Calculated properties

crystal  symmetry  case  method  remark  result
monoclinic HfO2  -  Co_i defect, spin-polarized, total moment 1 μB at charge state +2 and 2 μB at charge state +1  r2SCAN + one-dimensional multiphonon theory with HSE06 coupling  a lower electronic state was found; the host also self-traps holes; such values missed their lab check badly, and real capture can be far faster  direct nonradiative multiphonon hole capture cross section at T = 300 K, initial charge state +1 5.5e-21 cm²
InGaZnO4  P2/m  N_i defect, cation-ordered cell, M = 0 μB at charge +3, M = 1 μB at charge +2  DD-r2SCAN + one-dimensional multiphonon theory with HSE06 coupling  an unsure charge correction; from an extrapolated curve; other routes probably dominate; depends on where the coupling is taken; such values missed their lab check badly, and real capture can be far faster  direct multiphonon electron capture cross-section at 300 K, charge state +3 5.9e-19 cm²
GaN  -  (Sc_Ga–Va_Ga) defect complex, spin-polarized, total moment 3 μB at charge state 0 and 2 μB at charge state -1  r2SCAN + one-dimensional multiphonon theory with HSE06 coupling  the spin is unsure; from an extrapolated curve; other routes probably dominate; such values missed their lab check badly, and real capture can be far faster  direct nonradiative multiphonon hole capture cross section at T = 300 K, initial charge state -1 1.3e-15 cm²
beta-Si3N4  -  Va_Si defect, spin-polarized, total moment 0 μB at charge state -2 and 1 μB at charge state -3  HSE06 + one-dimensional multiphonon theory  a lower electronic state was found; one vibration describes it poorly; the repulsion is overstated; such values missed their lab check badly, and real capture can be far faster  direct multiphonon electron capture cross-section at 300 K, charge state -2 1.7e-20 cm²; direct multiphonon electron capture cross-section at 150 K, charge state -2 5.2e-22 cm²; direct multiphonon electron capture cross-section at 450 K, charge state -2 9e-20 cm²; electron trapping coefficient at 300 K via direct multiphonon emission, trap charge state -2 prior to capture 2.4e-13 cm³/s; E_σ for electron capture near 300 K, initial charge state q = -2 0.11 eV
4H-SiC  P63mc  H_i defect, spin-polarized, total moment 0 μB at charge state +1 and 1 μB at charge state 0  DD-r2SCAN + one-dimensional multiphonon theory with HSE06 coupling  one charge is never the lowest (negative U); one vibration describes it poorly; such values missed their lab check badly, and real capture can be far faster  direct nonradiative multiphonon hole capture cross section at T = 300 K, initial charge state 0 1.4e-16 cm²
α-quartz SiO2  P3221  (Hf_Si–H_i) defect complex, total magnetic moment 1 μB for q = 0 and 0 μB for q = -1, metastable configuration at q = 0  r2SCAN + one-dimensional multiphonon theory with HSE06 coupling  one charge is never the lowest (negative U); one vibration describes it poorly; other routes probably dominate; depends on where the coupling is taken; such values missed their lab check badly, and real capture can be far faster  direct nonradiative multiphonon hole capture cross section at T = 300 K, initial charge state -1 1.7e-15 cm²